P63mc cadmium selenide (0001)A on a P63/mmc molybdenum disulfide (0001) substrate, fit 2
functional: r2SCAN+rVV10 with HSE06 band edges
valence-band offset (CdSe minus MoS2): 0.361 eV
conduction-band offset (CdSe minus MoS2): 0.373 eV

P63mc PbI2(0001) [4H polytype] on R-3m RbSmS2(10-14)
functional: r2SCAN+rVV10 with HSE06 band edges
remark: 4f levels left out
valence-band offset (PbI2 minus RbSmS2): -1.28 eV
conduction-band offset (PbI2 minus RbSmS2): -2.17 eV

P21/c As2Se3(010) on R-3 BaSnF6(01-12)
functional: r2SCAN+rVV10 with HSE06 band edges
valence-band offset (As2Se3 minus BaSnF6): 5.26 eV
conduction-band offset (As2Se3 minus BaSnF6): -0.523 eV

Fm-3m CaF2(111) on Fd-3m Si(111), fit 3
functional: r2SCAN+rVV10 with HSE06 band edges
valence-band offset (CaF2 minus Si): -5.86 eV
conduction-band offset (CaF2 minus Si): 2.52 eV
expt.: the interface of Si with CaF2: conduction band offset 2.3 eV (CaF2's edge is the higher, film, (111) face, XPS)

P4mm barium titanate (110) on an I-42d copper indium diselenide (110) substrate
functional: r2SCAN+rVV10 with HSE06 band edges
valence-band offset (BaTiO3 minus CuInSe2): -2.55 eV
conduction-band offset (BaTiO3 minus CuInSe2): -0.00612 eV

P42/nmc HgI2(001) on Pm-3m RbCaF3(110), fit 3
functional: r2SCAN+rVV10 with HSE06 band edges
valence-band offset (HgI2 minus RbCaF3): 3.34 eV
conduction-band offset (HgI2 minus RbCaF3): -3.61 eV

P-3m1 magnesium antimonide (0001) on a Fm-3m barium fluoride (111) substrate
functional: r2SCAN+rVV10 with HSE06 band edges
valence-band offset (Mg3Sb2 minus BaF2): 7.66 eV
conduction-band offset (Mg3Sb2 minus BaF2): -0.659 eV

R-3m RbLaS2(0001) on a P-3m1 magnesium chloride (0001) substrate
functional: r2SCAN+rVV10 with HSE06 band edges
valence-band offset (RbLaS2 minus MgCl2): 6.25 eV
conduction-band offset (RbLaS2 minus MgCl2): 2.67 eV

Imma silicon triboride (010) on a Fm-3m xenon(110) substrate
functional: r2SCAN+rVV10 with HSE06 band edges
valence-band offset (SiB3 minus Xe): 1.28 eV
conduction-band offset (SiB3 minus Xe): -3.50 eV

I-42d SiO2(100) on Pnma P2O5(100)
functional: r2SCAN+rVV10 with HSE06 band edges
valence-band offset (SiO2 minus P2O5): -1.63 eV
conduction-band offset (SiO2 minus P2O5): -1.41 eV

Fm-3m calcium oxide (100) on an I41/amd titanium dioxide (112) substrate
functional: r2SCAN+rVV10 with HSE06 band edges
valence-band offset (CaO minus TiO2): 2.60 eV
conduction-band offset (CaO minus TiO2): 4.32 eV

Fd-3m Si(111) on Pa-3 MgSe2(100)
functional: r2SCAN+rVV10 with HSE06 band edges
valence-band offset (Si minus MgSe2): 1.36 eV
conduction-band offset (Si minus MgSe2): -0.193 eV

P42/mnm manganese dioxide (110) on an I-42d copper indium sulfide (101) substrate
functional: r2SCAN+rVV10 with HSE06 band edges
valence-band offset (MnO2 minus CuInS2): -0.870 eV
conduction-band offset (MnO2 minus CuInS2): -0.284 eV

P42/mnm ZnF2(100) on Cmcm InI(001), fit 3
functional: r2SCAN+rVV10 with HSE06 band edges
valence-band offset (ZnF2 minus InI): -4.40 eV
conduction-band offset (ZnF2 minus InI): 0.336 eV

R-3m boron suboxide (0001) on a P63/mmc tungsten disulfide (0001) substrate
functional: r2SCAN+rVV10 with HSE06 band edges
valence-band offset (B6O minus WS2): -2.11 eV
conduction-band offset (B6O minus WS2): -0.807 eV

Pnma GdAlO3(001) on F-43m ZnS(110)
functional: r2SCAN+rVV10 with HSE06 band edges
remark: 4f levels left out
valence-band offset (GdAlO3 minus ZnS): -1.83 eV
conduction-band offset (GdAlO3 minus ZnS): 1.61 eV

I4/mmm Ba2ZrS4(001) on P-43m Cu3TaSe4(100)
functional: r2SCAN+rVV10 with HSE06 band edges
valence-band offset (Ba2ZrS4 minus Cu3TaSe4): -0.241 eV
conduction-band offset (Ba2ZrS4 minus Cu3TaSe4): -1.27 eV

P63/mmc MgMoN2(10-12) on a Pm-3m barium stannate (100) substrate
functional: r2SCAN+rVV10 with HSE06 band edges
valence-band offset (MgMoN2 minus BaSnO3): 3.02 eV
conduction-band offset (MgMoN2 minus BaSnO3): 1.71 eV

P-3m1 CaO2H2(0001) on P63/mmc MoTe2(0001)
functional: r2SCAN+rVV10 with HSE06 band edges
valence-band offset (CaO2H2 minus MoTe2): -1.25 eV
conduction-band offset (CaO2H2 minus MoTe2): 3.68 eV

Imma Zn2SnO4(101) [spinel (111)] on P63/mmc GaS(0001)
functional: r2SCAN+rVV10 with HSE06 band edges
valence-band offset (Zn2SnO4 minus GaS): 0.513 eV
conduction-band offset (Zn2SnO4 minus GaS): 1.05 eV

Pnnm ruthenium diarsenide (001) on a P63/mmc molybdenum disulfide (0001) substrate
functional: r2SCAN+rVV10 with HSE06 band edges
valence-band offset (RuAs2 minus MoS2): 0.0329 eV
conduction-band offset (RuAs2 minus MoS2): -0.415 eV

I-42m silver zinc tin sulfide (110) on a Pmn21 Cu2CdSiS4(010) substrate
functional: r2SCAN+rVV10 with HSE06 band edges
valence-band offset (Ag2ZnSnS4 minus Cu2CdSiS4): -0.328 eV
conduction-band offset (Ag2ZnSnS4 minus Cu2CdSiS4): -1.36 eV

Fm-3m AgBr(100) on I41/amd ZrSiO4(110)
functional: r2SCAN+rVV10 with HSE06 band edges
valence-band offset (AgBr minus ZrSiO4): 2.83 eV
conduction-band offset (AgBr minus ZrSiO4): -1.72 eV

Pnma TcP3(100) on P42/mnm SnO2(110)
functional: r2SCAN+rVV10 with HSE06 band edges
valence-band offset (TcP3 minus SnO2): 2.71 eV
conduction-band offset (TcP3 minus SnO2): 0.807 eV